Simulation summary

| compound | system | theory | remark | result |
|---|---|---|---|---|
| tetragonal (P42/nmc) ZrO2 with Y on 6.25% of the cation sites and compensating vacancies on 1.56% of the O sites | clamped to the polar phase's (111) plane at -1% biaxial strain, in its own lowest orientation, one quasi-random Zr30Y2O63 cell | PBEsol | the same calculation in r2SCAN+rVV10 missed its lab check | tr(ε^S)/3 (static, relative) 44.4; static relative permittivity perpendicular to the film plane, strain held fixed, 4-fold axis inclined about 55° to the normal 52.0; lowest principal clamped static permittivity ε^S 22.5; intermediate principal clamped static permittivity ε^S 43.8; maximum principal static dielectric constant, strain-clamped 66.9 |
| Al,F-codoped monoclinic HfO2 (P21/c) with Al on 6.25% of cation sites and F on 3.12% of anion sites | fully relaxed Hf30Al2O62F2 supercell, one special quasi-random structure | LDA | - | tr(ε^S)/3 (static, relative) 17.3; lowest principal clamped static permittivity ε^S 14.2; intermediate principal clamped static permittivity ε^S 18.2; maximum principal static dielectric constant, strain-clamped 19.5 |
| oxygen-deficient Al-doped rutile TiO2 (2 Ti-site Al and 1 O vacancy in 16 f.u.) | single-domain (100) thin film coherent with RuO2, at 0 K and constant strain, energetically preferred among sampled configurations, P1 structure, axes of the rutile parent cell | r2SCAN+rVV10 with PBEsol's Born charges and ε∞ | this method missed its lab check; the rutile cell can't hold a distortion that may lower it; the cell is polar, so this may be a frozen ferroelectric's response; undoped rutile TiO2 comes out much too soft | avg. static dielectric constant κ 74.7; static dielectric constant ε_s normal to the film plane 68.5; a-axis static dielectric constant 68.3; static dielectric tensor component ε_bb 66.7; static relative permittivity along the c axis 89.1 |
| TiO2 (anatase) | (001) film at +3% biaxial strain, space group P41212, the ideal anatase cell's axes a ≤ b, single domain at 0 K and fixed strain | LDA | the same calculation in r2SCAN+rVV10 missed its lab check | avg. static dielectric constant κ 96.1; static dielectric constant ε_s normal to the film plane 27.9; a-axis static dielectric constant 130; static dielectric tensor component ε_bb 130; static relative permittivity along the c axis 27.9 |
| Be-alloyed rock-salt MgO containing 2 Be in place of Mg per 16 formula units | one quasi-random cell, (001) film at +1% biaxial strain, space group P1, pseudocubic axes a ≤ b, single domain at 0 K and fixed strain | LDA | the same calculation in r2SCAN+rVV10 missed its lab check; r2SCAN+rVV10 misses the rise in permittivity seen in real (Be,Mg)O films | avg. static dielectric constant κ 10.1; static dielectric constant ε_s normal to the film plane 8.99; a-axis static dielectric constant 10.3; static dielectric tensor component ε_bb 10.9; static relative permittivity along the c axis 8.99 |
| Si-doped tetragonal ZrO2 (P42/nmc) with 6.25% of the cation sites substituted | in-plane lattice fixed to the polar phase's (001) plane at -2% biaxial strain, most stable orientation of this phase, one Zr30Si2O64 special quasirandom structure | r2SCAN+rVV10 | this method missed its lab check | tr(ε^S)/3 (static, relative) 34.3; out-of-plane static dielectric constant (constant strain, c axis in plane) 42.6; lowest principal clamped static permittivity ε^S 19.5; intermediate principal clamped static permittivity ε^S 39.2; maximum principal static dielectric constant, strain-clamped 44.2 |
| polar orthorhombic (Pca21) Hf0.5Zr0.5O2 with Dy on 6.25% of the cation sites and compensating vacancies on 1.56% of the O sites | stress-free, one quasi-random Hf15Zr15Dy2O63 cell | LDA | - | tr(ε^S)/3 (static, relative) 22.9; ε_11^S (static, a = long axis) 19.9; b-axis static k value at fixed strain 24.4; static dielectric constant parallel to the polarization axis c at constant strain 24.2 |
| vacancy-compensated Sc-doped Pca2₁ ZrO2, Sc on 6.25% of cation sites and vacancies on 1.56% of O sites | (111) film, +1% epitaxial strain, one Zr30Sc2O63 SQS supercell | r2SCAN+rVV10 | not checked against measurements | tr(ε^S)/3 (static, relative) 26.2; static relative permittivity ε_r along the film normal at constant strain 25.3; ε_∞ (mean) 5.00; ε_11^S (static, a = long axis) 21.7; b-axis static k value at fixed strain 27.5; static dielectric constant parallel to the polarization axis c at constant strain 29.5 |
| vacancy-compensated Ba-doped Pca2₁ ZrO2, Ba on 3.12% of cation sites and vacancies on 1.56% of O sites | (001) film, -2% epitaxial strain, one Zr31BaO63 SQS supercell | r2SCAN+rVV10 | not checked against measurements | tr(ε^S)/3 (static, relative) 23.7; static relative permittivity ε_r along the film normal at constant strain 27.0; ε_∞ (mean) 5.04; ε_11^S (static, a = long axis) 20.4; b-axis static k value at fixed strain 23.7; static dielectric constant parallel to the polarization axis c at constant strain 27.0 |
| monoclinic (P21/c) ZrO2 where Al and Si occupy 12.5% and 6.25% of the cation sites and compensating vacancies occupy 3.12% of the O sites | fully relaxed Zr26Al4Si2O62 supercell, one special quasi-random structure | r2SCAN | the monoclinic phase is strongly distorted; linear only in small fields | tr(ε^S)/3 (static, relative) 19.1; lowest principal clamped static permittivity ε^S 16.5; intermediate principal clamped static permittivity ε^S 19.5; maximum principal static dielectric constant, strain-clamped 21.3 |
| polar orthorhombic (Pca21) ZrO2 with Ca on 3.12% of the cation sites and compensating vacancies on 1.56% of the O sites | (111) film at 0% biaxial strain, one quasi-random Zr31CaO63 cell | r2SCAN+rVV10 | not checked against measurements | tr(ε^S)/3 (static, relative) 25.1; static relative permittivity ε_r along the film normal at constant strain 25.6; ε_∞ (mean) 4.99; ε_11^S (static, a = long axis) 21.3; b-axis static k value at fixed strain 26.3; static dielectric constant parallel to the polarization axis c at constant strain 27.7 |
| vacancy-compensated Mg-doped Pca2₁ HfO2, Mg on 3.12% of cation sites and vacancies on 1.56% of O sites | (001) film, +1% epitaxial strain, one Hf31MgO63 SQS supercell | r2SCAN | not checked against measurements | tr(ε^S)/3 (static, relative) 22.5; static relative permittivity ε_r along the film normal at constant strain 23.3; ε_∞ (mean) 4.63; ε_11^S (static, a = long axis) 19.6; b-axis static k value at fixed strain 24.7; static dielectric constant parallel to the polarization axis c at constant strain 23.3 |
| polar orthorhombic (Pca21) ZrO2 with Ce on 3.12% of the cation sites | stress-free, one quasi-random Zr31CeO64 cell | r2SCAN | - | tr(ε^S)/3 (static, relative) 26.5; ε_11^S (static, a = long axis) 22.4; b-axis static k value at fixed strain 28.6; static dielectric constant parallel to the polarization axis c at constant strain 28.6 |
| La-doped tetragonal (P42/nmc) ZrO2 with La on 6.25% of cation sites and compensating vacancies on 1.56% of O sites | in-plane lattice fixed to the polar phase's (111) plane at -1% biaxial strain, most stable orientation of this phase, one Zr30La2O63 special quasirandom structure | r2SCAN+rVV10 | this method missed its lab check; functionals disagree widely | tr(ε^S)/3 (static, relative) 91.3; static relative permittivity perpendicular to the film plane, strain held fixed, 4-fold axis inclined about 55° to the normal 135.8; lowest principal clamped static permittivity ε^S 21.3; intermediate principal clamped static permittivity ε^S 51.7; maximum principal static dielectric constant, strain-clamped 201.0 |
| Ba-doped tetragonal (P42/nmc) ZrO2 with Ba on 6.25% of cation sites and compensating vacancies on 3.12% of O sites | in-plane lattice fixed to the polar phase's (001) plane at -2% biaxial strain, most stable orientation of this phase, one Zr30Ba2O62 special quasirandom structure | r2SCAN | the same calculation in r2SCAN+rVV10 missed its lab check; the tetragonal cell is distorted, and is tetragonal only on average | tr(ε^S)/3 (static, relative) 36.3; mechanically clamped static dielectric constant in the film's thickness direction, with the fourfold axis in that direction 25.9; lowest principal clamped static permittivity ε^S 25.9; intermediate principal clamped static permittivity ε^S 36.1; maximum principal static dielectric constant, strain-clamped 46.7 |
| B1-MgO/B1-CaO (001) superlattice | 3 and 1 cation planes in turn, stress-free, space group P4/mmm, pseudocubic axes a ≤ b, single domain at 0 K and fixed strain | r2SCAN+rVV10 with PBEsol's Born charges and ε∞ | not checked against measurements; r2SCAN+rVV10 misses the rise in permittivity seen in real (Be,Mg)O films | avg. static dielectric constant κ 16.1; out-of-plane ε_s 14.6; a-axis static dielectric constant 16.9; static dielectric tensor component ε_bb 16.9; static relative permittivity along the c axis 14.6 |
| TiO2 (rutile phase, 8-f.u. supercell, 1 Ti replaced with Ge) | stress-free, space group C2/m, the ideal rutile cell's axes a ≤ b, single domain at 0 K and fixed strain | r2SCAN+rVV10 with PBEsol's Born charges and ε∞ | this method missed its lab check; undoped rutile TiO2 comes out much too soft | avg. static dielectric constant κ 136; a-axis static dielectric constant 127; static dielectric tensor component ε_bb 127; static relative permittivity along the c axis 154 |
| tetragonal ZrO2 (P42/nmc) whose cation sites are 6.25% Al and 3.12% Si and whose O sites are 1.56% vacant for charge compensation | fully relaxed Zr29Al2SiO63 supercell, one special quasi-random structure | HSE06 | the same calculation in r2SCAN+rVV10 missed its lab check; the tetragonal cell is distorted, and is tetragonal only on average; the cell is held, and may deform if free | tr(ε^S)/3 (static, relative) 36.7; lowest principal clamped static permittivity ε^S 20.7; intermediate principal clamped static permittivity ε^S 36.9; maximum principal static dielectric constant, strain-clamped 52.4 |
| Tb-doped tetragonal (P42/nmc) ZrO2 with Tb on 6.25% of cation sites and compensating vacancies on 1.56% of O sites | fully relaxed Zr30Tb2O63 supercell, one special quasi-random structure | r2SCAN | the same calculation in r2SCAN+rVV10 missed its lab check | tr(ε^S)/3 (static, relative) 47.4; lowest principal clamped static permittivity ε^S 20.8; intermediate principal clamped static permittivity ε^S 59.1; maximum principal static dielectric constant, strain-clamped 62.4 |
| anatase TiO2 co-doped with 1 Sc and 1 Ta on Ti sites per 8 formula units | stress-free P-42m cell, most stable atomic arrangement found, axes from the ideal anatase lattice (a ≤ b), evaluated for a single domain at 0 K with strain clamped | PBEsol | the same calculation in r2SCAN+rVV10 missed its lab check | avg. static dielectric constant κ 82.3; a-axis static dielectric constant 112; static dielectric tensor component ε_bb 112; static relative permittivity along the c axis 22.8 |
| vacancy-compensated Ga-doped Pca2₁ Hf0.5Zr0.5O2, Ga on 12.5% of cation sites and vacancies on 3.12% of O sites | fully relaxed Hf14Zr14Ga4O62 supercell, one special quasi-random structure | HSE06 | the polar phase is strongly distorted | tr(ε^S)/3 (static, relative) 24.1; ε_11^S (static, a = long axis) 19.5; b-axis static k value at fixed strain 24.8; static dielectric constant parallel to the polarization axis c at constant strain 28.0 |
| monoclinic (P21/c) ZrO2 where Al and Sc occupy 6.25% and 6.25% of the cation sites and compensating vacancies occupy 3.12% of the O sites | fully relaxed Zr28Al2Sc2O62 supercell, one special quasi-random structure | r2SCAN+rVV10 | - | tr(ε^S)/3 (static, relative) 19.9; lowest principal clamped static permittivity ε^S 16.7; intermediate principal clamped static permittivity ε^S 20.3; maximum principal static dielectric constant, strain-clamped 22.5 |
| P21/c ZrO2 containing clusters of neighboring substitutional Ce atoms at an overall cation fraction of 12.5% | unstrained Zr28Ce4O64 supercell | r2SCAN+rVV10 | - | tr(ε^S)/3 (static, relative) 21.6; lowest principal clamped static permittivity ε^S 18.1; intermediate principal clamped static permittivity ε^S 22.4; maximum principal static dielectric constant, strain-clamped 24.3 |
| Lu-doped tetragonal (P42/nmc) Hf0.5Zr0.5O2 with Lu on 12.5% of cation sites and compensating vacancies on 3.12% of O sites | fully relaxed Hf14Zr14Lu4O62 supercell, one special quasi-random structure | r2SCAN | the same calculation in r2SCAN+rVV10 missed its lab check | tr(ε^S)/3 (static, relative) 32.6; lowest principal clamped static permittivity ε^S 25.2; intermediate principal clamped static permittivity ε^S 35.2; maximum principal static dielectric constant, strain-clamped 37.5 |